Simulation summary

compound, space group, case, theory, N(E) within ~0.4 eV of E_F [states/eV per atom]
NbW3S7Te, P3m1, -, HSE06+D3(BJ), 0.173
Sc4AsSb3, Cmmm, "selenium incorporated on the arsenic sublattice (Se_As), substituted fraction x = 1/4", SOGGA, 0.238
Sr3Zn8Ga3, P-1, "neutral Sr vacancy (next to 4 Ga and 12 Zn), 28-atom cell", DFT (PBEsol), 0.373
Ti6Sn2O, P-3m1, "neutral interstitial oxygen (O_i), 27 atoms per supercell", HSEsol, 0.522